Calculated properties

clean Ge(001)-(2×1) apart from the reaction site, reaction SiH2Cl* → SiH2* + Cl* (decomposition of an adsorbed fragment; the group's Cl moves to a surface Ge atom that is three or more bonds from its site, and its Si atom bonds to a surface Ge atom that is two bonds from its site) at the two atoms of one dimer (Ge-SiH2Cl and Sn-Cl), cell cross-section 2.56 nm² parallel to the surface by transition-state theory on rev-vdW-DF2//r2SCAN+rVV10 (remark: r2SCAN+rVV10 missed its lab check on barriers; a higher saddle may lie on the way; a lower path may exist; a state with two lone dangling bonds may have a lower, spin-polarized form; other bonds change too) -> lg(k/s⁻¹) at 300 °C 3.2, lg(k/s⁻¹) at 400 °C 4.5, lg(k/s⁻¹) at 500 °C 5.5
hydroxylated monoclinic HfO₂(001) (7.6 bridging OH per nm²) with adsorbed HCl, coverage 0.95 per nm², reacted: split into Cl (on Hf) and H (on O), 1 Cl-H bond opened by rev-vdW-DF2//r2SCAN+rVV10 (remark: not checked against measurements; other products may be lower) -> reactive adsorption energy E_ads vs. gas-phase adsorbate (more negative = stronger binding) -1.35 eV
dissociation of SbOBr₃ into SbOBr₂ and Br in the gas phase by ωB97M-V//ωB97X-D3(BJ) (remark: not checked against measurements) -> energy required to break the bond at T = 0 K 2.02 eV
CH3CCH adsorbed on Ru(10-15) by RPBE//rev-vdW-DF2 (remark: the same calculation in rev-vdW-DF2 missed its lab check) -> adsorption energy (negative values indicate binding) -2.19 eV, reaction energy of formation from gaseous CH₄ and gaseous H₂ 2.78 eV
gas-phase DEA reaction O₂CH + e⁻ → CO₂ + H⁻, parent molecule: the neutral radical of the formato ligand by r2SCAN-D4//ωB97X-D3(BJ) (remark: not checked against measurements) -> 0 K thermochemical threshold energy -1.00 eV
hafnon (hafnium orthosilicate), V_{Si} center, total magnetic moment 1 μB for q = -3 and 0 μB for q = -4, metastable configuration at q = -3 by r²SCAN (remark: one charge is never the lowest (negative U); an unsure charge correction) -> configuration-coordinate difference ΔQ between the q = -3 and q = -4 equilibrium geometries 2.15 amu^½ Å, largest atom displacement on changing charge state, -3/-4 0.08 Å
amorphous SiO₂ dried to 1.4 free OH per nm², with strained Si atoms exposed, reaction O-H* + HfCl4 → O-HfCl3* + HCl at a full inhibitor layer of aniline (bound by aniline → C6H6N* + H*; 1.4 per nm²), less one molecule per cell,, at a gas pressure of 10 Pa, in a 1.45 nm² simulation cell by transition-state theory on r2SCAN+rVV10 (remark: not checked against measurements; one patch of a glass that a learned potential made; the slab has a lower form; with estimated vibrations) -> log10 of the pre-exponential factor for the reaction from the adsorbed state in s⁻¹ at 250 °C 13.3, log10 of the first-order rate constant for reaction of the adsorbed species, in s⁻¹, at 250 °C 0.9
zirconium mononitride (space group No. 225), suspended (100)-oriented film, 0.92 nm in thickness,, 4 ML, T = 300 K, I ∥ [001] by PBEsol + non-self-consistent spin-orbit coupling on rescaled r2SCAN geometries (remark: not checked against measurements) -> ballistic conductance divided by width (G_b/W) 11.2 G₀/nm, ballistic conductance per unit cross-sectional area 0.950 ×10¹⁵ S/m², ballistic G/A as a fraction of the bulk value 0.903, σ/σ_bulk in the constant relaxation time approximation with τ = τ_bulk 0.774
carbon (space group No. 227), uniaxial strain ε_zz, z ⊥ (100), ε_xx = ε_yy = ε_xy = 0 by GGA-PBEsol -> true stress at 1.2% tensile strain 12.7 GPa, true stress at 3% tensile strain 30.9 GPa, true stress at 6% tensile strain 59.4 GPa, true stress at 9% tensile strain 85.5 GPa, true stress at 12% tensile strain 109.3 GPa, true stress at 15% tensile strain 131.0 GPa
*SiFN(CH₃)₂ → *N(CH₃)₂ + *SiF on the Si-terminated (110) facet of Mo₃Si by harmonic transition-state theory on optB88-vdW//rev-vdW-DF2 (remark: the same calculation in rev-vdW-DF2 missed its lab check on barriers) -> log10 of the forward rate constant in s⁻¹ at 200 °C 5.1, log10 of the forward rate constant in s⁻¹ at 300 °C 6.6, log10 of the forward rate constant in s⁻¹ at 400 °C 7.7, log10 of the reverse rate constant in s⁻¹ at 300 °C, per site at unit coverages 9.7
Cu(100), with half a layer of Cl in fourfold hollows (c(2×2)), reaction Cl* + H2 → H* + HCl, 1.01 nm² cell by RPBE//r2SCAN+rVV10 (remark: not checked against measurements) -> reaction energy with the products still adsorbed, referenced to the separated reactants 0.54 eV, reaction energy from the separated reactants to the separated products 0.42 eV, energy cost of desorbing the volatile by-product -0.13 eV
amorphous Al₂O₃ with 7.2 OH/nm², reaction [C6H5S]* + MoO2Cl2 → Cl* + [C6H5S]MoO2Cl at a full inhibitor layer of benzenethiol (bound by PhSH + OH* → C6H5S* + H2O; 2.7 per nm²), at a gas pressure of 10 Pa, in a 1.11 nm² simulation cell by transition-state theory on rev-vdW-DF2//r2SCAN+rVV10 (remark: not checked against measurements; from a constrained structure, not a true saddle; one patch of a glass that a learned potential made; the slab has a lower form; with estimated vibrations) -> log10(r_net / s⁻¹) per site at 250 °C, competing reactions neglected 4.2, log10(r_net / s⁻¹) per site at 400 °C, competing reactions neglected 4.0, log10(r_net / s⁻¹) per site at 550 °C, competing reactions neglected 3.5
low-density non-crystalline InGaZnO₄ (mass density 5.24 g/cm³), O atom (bonded to 3 In at 2.05 to 2.16 Å), quenched structure 3, no defects by HSE06 on r2SCAN geometries (remark: such values missed their lab check; a learned potential made the glass) -> NQCC C_Q for ¹⁷O 5.26 MHz
amorphous In-Ga-Zn-O (In:Ga:Zn = 3:1:1), In atom (bonded to 6 O at 2.08 to 2.27 Å), quenched structure 1, no defects by r²SCAN (remark: such values missed their lab check, which had only other elements; a learned potential made the glass) -> ¹¹⁵In C_Q 102 MHz, quadrupolar asymmetry 0.50
amorphous TiO2 with 4.1 OH per nm², reaction SiMe2(NMe2)2 → SiMe2(NMe2)* + NMe2* (SiMe2(NMe2)2 = bis(dimethylamino)dimethylsilane), 1.46 nm² cell by rev-vdW-DF2//r2SCAN+rVV10 (remark: not checked against measurements; one patch of a glass that a learned potential made) -> reaction energy to the adsorbed products relative to the separated reactants (annealed surface) -1.23 eV
the reaction CHCHC* → CHC* + CH* on Rh(111) precovered with 4.0 N per nm², 1.01 nm² cell by rev-vdW-DF2 (remark: this method missed its lab check on clean surfaces' barriers) -> activation energy (E_a) relative to the adsorbed reactant state 1.23 eV, reverse barrier height, E_b,rev, from products at infinite separation on the surface 0.96 eV, transition-state energy relative to that on the clean surface, both referenced to the gas phase 0.48 eV
dinickel silicide (space group No. 62), r²SCAN geometry, b < a < c setting by HSE -> Sharvin conductance per unit area through the (001) plane 0.574 ×10¹⁵ S/m², Sharvin conductance per unit area through the (100) plane 0.652 ×10¹⁵ S/m², Sharvin conductance per unit area through the (010) plane 0.600 ×10¹⁵ S/m², Sharvin conductance per unit area through the (110) plane 0.644 ×10¹⁵ S/m², Sharvin conductance per unit area through the (101) plane 0.657 ×10¹⁵ S/m², Sharvin conductance per unit area through the (011) plane 0.596 ×10¹⁵ S/m²
amorphous Al₂SiO₅ network, one Ar atom, at one supercell's bottleneck, ringed by 5 Al and 5 O atoms and centred 1.04 Å from the nearest atom of the empty host, with a closest Ar–O contact of 2.46 Å by transition-state theory on r2SCAN+rVV10 (remark: not checked against measurements; a learned potential made the glass; bonds of the glass change; uncertain by an order of magnitude or more; a real film may be far more permeable) -> cell-specific log10 permeability (mol/(m s Pa), dilute gas, T = 25 °C) -83.6, cell-specific log10 permeability (mol/(m s Pa), dilute gas, T = 200 °C) -58.0, cell-specific log10 permeability (mol/(m s Pa), dilute gas, T = 400 °C) -45.0, cell-specific log10 permeability (mol/(m s Pa), dilute gas, T = 900 °C) -31.9
Si(100)(2×1) with two H atoms per dimer (one on each Si), etch step (*Si)2(*SiH)SiF + HF(g) + H2O(g) → (*Si)(*SiH)SiF2 + *SiH + H2O(g) (HF breaking the Si-Si back bond, with H2O as the proton's relay; biaxially strained by -2%), computational cell spanning 1.14 nm² in the surface plane by RPBE//r2SCAN+rVV10 (remark: r2SCAN+rVV10 missed its lab check on barriers; a higher saddle may lie on the way; the saddle covers only a later part of the step) -> E(TS) − E(adsorbed reactants) 1.60 eV, relative TS energy (separated reactants = 0) 1.37 eV
Σ3(11-1)/(-1-15)[1-10] asymmetric tilt GB in bcc Mo by r²SCAN -> smallest distance between two Mo atoms 2.48 Å
SrHg₂ (space group No. 74), crystal structure from r²SCAN, cell edges a, b, c in order of increasing length by HSE06 + Boltzmann transport with a constant relaxation time (remark: the same calculation in r2SCAN missed its lab check on Hall coefficients for a constant mean free path; a component's sign depends on the scattering that is assumed) -> ordinary R_H at 295 K (H ∥ a, low-field limit, negative if electron-like) 2.86 ×10⁻¹⁰ m³/C, ordinary Hall coefficient R_0 at 295 K in a weak field parallel to b (negative for electron-like carriers) 16.8 ×10⁻¹⁰ m³/C, ordinary Hall coefficient R_0 in the low-field limit (T = 295 K, H ∥ c, negative for electrons) 1.95 ×10⁻¹⁰ m³/C, orientation-averaged normal Hall coefficient at 295 K (low field, negative for n-type conduction) 7.19 ×10⁻¹⁰ m³/C
model native oxide of Mo: a-MoO₃, 4.1 OH nm⁻², reaction O-H* + Hf(NMe2)4 → O-Hf(NMe2)3* + HNMe2 (Hf(NMe2)4 = tetrakis(dimethylamido)hafnium) at a full inhibitor layer of ethanol (bound by EtOH + OH* → C2H5O* + H2O; 3.4 per nm²), cell footprint 1.46 nm² by optB88-vdW//r2SCAN+rVV10 (remark: not checked against measurements; from a constrained structure, not a true saddle; its electronic state is in doubt; may be too low, as electrons probably enter the slab's coarsely sampled conduction band; one patch of a glass that a learned potential made) -> E_TS − E_IS, with the adsorbed state as initial state (IS) 0.59 eV
ferroelectric lithium tantalate (space group No. 161), W_{Li} center by r2SCAN with HSE06 band edges (remark: an unsure finite-size correction; such peaks were too low in GaN) -> photoluminescence peak energy for radiative recombination of a valence-band hole with the defect in charge state +4 2.03 eV
adsorbed GeH₄ on clean AlN(10-10), coverage 1.08 per nm², reacted: split into GeH3 (on N) and H (on Al), 1 Ge-H bond opened by RPBE-D3//r2SCAN+rVV10 (remark: not checked against measurements; other products may be lower) -> reactive adsorption energy E_ads vs. gas-phase adsorbate (more negative = stronger binding) -1.83 eV
non-crystalline In-Ga oxide of metal composition In:Ga = 1:2, O atom (bonded to 3 Ga at 1.85 to 1.96 Å), quenched structure 2, no defects by HSE06 on r2SCAN geometries (remark: such values missed their lab check; a learned potential made the glass) -> NQCC C_Q for ¹⁷O 5.06 MHz
surface reaction CH₃CHCH₂_ads → CH₃CHCH_ads + H_ads on HfN(100), Hf/N termination by r2SCAN+rVV10//rev-vdW-DF2 (remark: the same calculation in rev-vdW-DF2 missed its lab check; the program warned about an electronic state) -> activation energy (E_a) relative to the adsorbed reactant state 1.08 eV, TS energy vs. gas-phase reactant -0.33 eV
product complex of the gas-phase reaction Hf(CH3O)3Cp + Si(OH)2(OSiH3)2 → Hf(OSi(OH)(OSiH3)2)(CH3O)2Cp + CH3OH, singlet; second reactant: a molecular model of a geminal silanol; surface modeled: silica by ωB97X-D3(BJ) -> r(H–O) for the bond made in the reaction 0.97 Å, Mayer bond order of the H–O bond formed in the reaction 0.89
gas-phase DEA reaction NOI + e⁻ → NO + I⁻ by r2SCAN-D4//ωB97X-D3(BJ) (remark: not checked against measurements) -> 0 K thermochemical threshold energy -2.00 eV
SiH3(NMe2) adsorbed on bare Ge(100), with buckled dimers (p(2×2)), intact molecule, surface coverage 0.78 nm^-2 by rev-vdW-DF2//r2SCAN+rVV10 (remark: the same calculation in r2SCAN+rVV10 missed its lab check) -> E_ads (negative for stable adsorption) -1.15 eV
RhHg2 (space group P4/mmm), r2SCAN structure by r2SCAN + Boltzmann transport with a constant mean free path (remark: this method missed its lab check) -> 1/(e·abs(mean R_H)) at 295 K 3.76 ×10²² cm⁻³, μ_H/λ at 295 K (mean free path λ in nm) 1.06 cm2/V·s
the gas-phase dissociative ionization e⁻ + InMe(SiMe3) → In(SiMe3) + CH3⁺ + 2 e⁻ by B2GP-PLYP-D3(BJ)//ωB97X-D3(BJ) (remark: not checked against measurements) -> 0 K thermochemical threshold energy 11.12 eV
breaking of the Si-O bond in a cluster model of SiO₂, Si(OH)₃-OSiH₃, on reaction with HF₂⁻ in the aqueous phase, 1 M etchant, 4 more waters treated explicitly, associative channel by ωB97M-V/C-PCM//B3LYP-D4 (remark: this method missed its lab check) -> activation free energy at 25 °C (largest rise from the reactants or any earlier minimum) 55.6 kJ mol⁻¹, log10 of the per-bond transition state theory rate in s⁻¹ at 25 °C in 1 M etchant 3.1